We ran rev-vdW-DF2 on CCCC adsorbed on Ir(111) (remark: this method missed its lab check) and found that its E_f (vs. CH₄(g), H₂(g)) is 7.34 eV.
When one F atom replacing one O atom in amorphous In-Zn oxide (In:Zn atomic ratio 2:1) (at an O site originally bonded to Zn at 1.87 Å, In at 2.04 Å, Zn at 2.05 Å, Fermi level at the conduction band minimum, against ½F2 and ½O2) is calculated with DD-PBE0 (remark: a learned potential made the glass; not checked against measurements; one site in one model), the energy required to form the defect in charge state +1 is -1.27 eV.
We ran RPBE//rev-vdW-DF2 on CCHCHCHCCHC adsorbed on Rh(211) (remark: the same calculation in rev-vdW-DF2 missed its lab check) and found that its E_f (vs. CH₄(g), H₂(g)) is 9.05 eV.
When SiI₃ on the (110) surface of molybdenum is calculated with RPBE//rev-vdW-DF2 (remark: the same calculation in rev-vdW-DF2 missed its lab check; some starts fell apart, so it may be short-lived), the formation energy (gas-phase references: HI, SiH₄, H₂) is -2.80 eV.
When O interstitial in amorphous InGaZnO₄ (at a site where it rests at charge 0 as a peroxide ion, with O bonded to Ga at 1.88 Å, Zn at 1.98 Å, and O bonded to Zn at 2.02 Å, In at 2.45 Å, Fermi level at the conduction band minimum, against ½O2) is calculated with HSE06 (relaxed in HSE06) (remark: a learned potential made the glass; not checked against measurements, and a related check on crystals missed; one site in one model), the energy required to form the defect in charge state 0 is 0.90 eV.
When oxygen interstitial defect in amorphous In-Ga-Zn oxide of metal composition In:Ga:Zn = 1:4:1 (at a site where it rests at charge 0 as a peroxide ion, with O bonded to Ga at 1.92 Å, Ga at 1.95 Å, and O bonded to Ga at 2.03 Å, Zn at 2.06 Å, Fermi level at the conduction band minimum, against ½O2) is calculated with HISS (remark: a learned potential made the glass; not checked against measurements, and a related check on crystals missed; a single hole may be bound too weakly; one site in one model), the energy required to form the defect in charge state -1 is -0.38 eV.
When SiH3SiH2SiH2 adsorbed on Si-terminated ZrSi2(021) (axes c < a < b) is calculated with RPBE//rev-vdW-DF2 (remark: the same calculation in rev-vdW-DF2 missed its lab check), the E_f (vs. SiH₄(g), H₂(g)) is -0.34 eV.
When NiF/δ-Ni₂Si(100) (Ni-terminated, axes b < a < c) is calculated with rev-vdW-DF2 (remark: this method missed its lab check), the formation energy E_f with respect to solid nickel and gaseous HF and H₂ is -0.16 eV.
When SiH₂F on the (0001) surface of ruthenium is calculated with RPBE//rev-vdW-DF2 (remark: the same calculation in rev-vdW-DF2 missed its lab check; some starts fell apart, so it may be short-lived), the formation energy (gas-phase references: HF, SiH₄, H₂) is -2.84 eV.
We ran r2SCAN+rVV10//rev-vdW-DF2 on Al(CH3CH(CH2)CH3)(acac) adsorbed on Al-terminated θ-CuAl2(001) (acac: acetylacetonate) (remark: the same calculation in rev-vdW-DF2 missed its lab check) and found that its E_f (vs. Al(s), CH₄(g), H₂O(g), H₂(g)) is 5.03 eV.
When MoF adsorbed on Mo/Si-terminated tetragonal MoSi2(110) is calculated with optB88-vdW//rev-vdW-DF2 (remark: the same calculation in rev-vdW-DF2 missed its lab check), the formation energy E_f with respect to solid molybdenum and gaseous HF and H₂ is -0.14 eV.
When C adsorbed on the Al/Sc-terminated (111) surface of Al₃Sc with 13.8 preadsorbed N atoms per nm² (periodic surface cell of 1.16 square nanometres) is calculated with r2SCAN+rVV10//rev-vdW-DF2 (remark: the same calculation in rev-vdW-DF2 missed its lab check on clean surfaces; the surface itself rearranges; the layer rearranges into a higher form than its reference, and a lower one may exist; an adsorbed atom has sunk below the surface; an adsorbed state may be short-lived; the layer has a lower arrangement that the search missed; the layer is metastable), the E_f (vs. CH₄(g), H₂(g)) is 2.89 eV and the E_ads − E_ads(clean surface), positive if weaker is 1.39 eV.
We ran DD-PBE0 on chlorine interstitial defect in amorphous In-Ga-Zn oxide of metal composition In:Ga:Zn = 2:1:2 (at a site where it rests at charge -1 as a chloride ion, with Cl bonded to Zn at 2.53 Å, In at 2.57 Å, Zn at 2.66 Å, Fermi level at the conduction band minimum, against ½Cl2) (remark: a learned potential made the glass; not checked against measurements; one site in one model) and found that its energy required to form the defect in charge state -1 is -0.78 eV.
We ran rev-vdW-DF2 on CH₂ICH on the (110) surface of tungsten (remark: this method missed its lab check; some starts fell apart, so it may be short-lived) and found that its formation energy (gas-phase references: CH₄, HI, H₂) is 0.52 eV.
When adsorbed H atom on RhAl(110) with mixed Al–Rh termination is calculated with rev-vdW-DF2 (remark: this method missed its lab check), the formation energy relative to H₂(g) is -0.49 eV.
When Mo((CH3)3CN)2(CH3NCH2)(N(CH3)2) adsorbed on Mo/N-terminated β-Mo2N(001) is calculated with r2SCAN+rVV10//rev-vdW-DF2 (remark: the same calculation in rev-vdW-DF2 missed its lab check; the program warned about an electronic state), the E_f (vs. Mo(s), CH₄(g), NH₃(g), H₂(g)) is 6.15 eV.
When Al(CH₃)₃I on the (111) surface of copper is calculated with RPBE//rev-vdW-DF2 (remark: the same calculation in rev-vdW-DF2 missed its lab check; an adsorbate has partly split), the E_f (vs. Al(s), CH₄(g), HI(g), H₂(g)) is 1.16 eV.
When AlH(N(CH₃)₃) adsorbed on Al/Ni-terminated NiAl(110) is calculated with optB88-vdW//rev-vdW-DF2 (remark: the same calculation in rev-vdW-DF2 missed its lab check), the E_f (vs. Al(s), CH₄(g), NH₃(g), H₂(g)) is 0.99 eV.
We ran RPBE//rev-vdW-DF2 on Ti(N(CH3)2)3Cp adsorbed on Al-terminated γ-TiAl(110) (remark: the same calculation in rev-vdW-DF2 missed its lab check) and found that its formation energy E_f with respect to Ti(N(CH₃)₂)3Cp(g) is 0.54 eV and its E_f (vs. Ti(s), CH₄(g), NH₃(g), H₂(g)) is 12.36 eV.
When CHCHCH adspecies on the Si termination of CoSi₂(111) is calculated with r2SCAN+rVV10//rev-vdW-DF2 (remark: the same calculation in rev-vdW-DF2 missed its lab check), the E_f (vs. CH₄(g), H₂(g)) is 3.42 eV.
We ran RPBE//rev-vdW-DF2 on Al(iPr-amd)(CH3) adsorbed on Co(0001) (iPr-amd: N,N'-diisopropylacetamidinate) (remark: the same calculation in rev-vdW-DF2 missed its lab check) and found that its E_f (vs. Al(s), CH₄(g), NH₃(g), H₂(g)) is 8.37 eV.
When Al(CH3)3Br adsorbed on Al-terminated Al3Ta(110) is calculated with RPBE//rev-vdW-DF2 (remark: the same calculation in rev-vdW-DF2 missed its lab check), the E_f (vs. Al(s), HBr(g), CH₄(g), H₂(g)) is 0.61 eV.
We ran HISS on interstitial H near the interface of SiO2 on the polar faces of GaN (5.0 Å into the GaN from interface 1, the Ga face, (0001), of GaN against SiO2, bonded to 1 N at charge +1, bonded to 3 Ga at charge -1, Fermi level at the VBM of GaN, against H2 molecules) (remark: one site in one model; not checked against measurements) and found that its formation energy of the +1 charge state is -1.17 eV, its formation energy of the 0 charge state is 3.12 eV and its formation energy of the -1 charge state is 5.46 eV.
We ran DD-PBE0 on interstitial F in amorphous In-Ga-Zn oxide (In:Ga:Zn = 2:3:1) (at a site where it rests at charge -1 as a fluoride ion, with F bonded to Zn at 1.99 Å, In at 2.22 Å, Fermi level at the conduction band minimum, against ½F2) (remark: a learned potential made the glass; not checked against measurements; one site in one model) and found that its energy required to form the defect in charge state -1 is -3.55 eV.